First-principles data

When V_O + F near the interface of a-La2O3 on a-SiO2 (distance from interface 1 into the amorphous La2O3: 2.4 Å) is calculated with DFT-HSE06 (remark: one site in one model; this method missed its lab check), the isotropic 139La hyperfine splitting constant of the atom bearing the most spin density, in the 0 charge state is 149.6 MHz.